Simulation summary

Q: What does r²SCAN give for a (110)-oriented surface of SnHf3O8 (P-1, triclinic)?
A: The E_surf is 1.32 J m⁻².